Calculated properties

| Formula | Symmetry | Method | Atomic volume [Å³ per atom] |
|---|---|---|---|
| TbPt2Sn | P63/mmc | r2SCAN | 20.2 |